DFT results

| Formula | System | Functional | Remark | ICOHP averaged over the bonds from added S to its Cu neighbours (6 bonded, one or more over 0.6 Å higher than the S) [eV] | Average ICOBI-derived bond order between added S and its bonded Cu neighbors (6 in all, at least one more than 0.6 Å above it) |
|---|---|---|---|---|---|
| S adsorbed on clean Cu(100), coverage 15.8 nm⁻² | 1.01 nm² cell | r2SCAN+rVV10 | a rebuilt layer, which a real surface needn't reach; from a provisional projection | -1.59 | 0.20 |